Simulation summary

| Crystal | Space group | Method | Average electron effective mass [m₀] |
|---|---|---|---|
| BiGeTe3 | P-31m | r²SCAN+rVV10 | 0.20 |